the gas-phase protolysis HfCl3I + HI → HfCl2I2 + HCl
functional: ωB97X-D3(BJ)
first reactant's reacting Hf–Cl bond length: 2.31 Å
Mayer bond order of the reacting Hf-Cl bond in the first reactant: 1.18
net charge on the Hf atom in reactant 1 by Hirshfeld partitioning: 0.59 e
r(H-I) for the reacting bond of reactant 2: 1.61 Å
Mayer bond order (MBO) of the reactive H–I bond in the second reactant: 0.99